Computed values

crystal & space group & method & remark & hole mass (harmonic mean over directions) [m_e] \\
\hline
triclinic InAl$_{2}$Ga$_{3}$N$_{6}$ & P1, no. 1 & optB88-vdW & - & 0.520 \\
orthorhombic MgPb$_{2}$SSe$_{2}$ & Cmc2$_{1}$, no. 36 & SCAN & doubtful & 0.307 \\
LaHF2 & R3m & TASK & doubtful & 4.087 \\
tetragonal RbKLi$_{2}$Se$_{2}$ & P4mm, no. 99 & r²SCAN+D3(BJ) & - & 0.973 \\